First-principles data

Q: What does PBEsol give for Pb substituting for In (site 2 of 4) in In4Ga3P3Sb4 in P1 (1 in 8)?
A: The calculated energy gap between occupied and unoccupied states is 0.000 eV.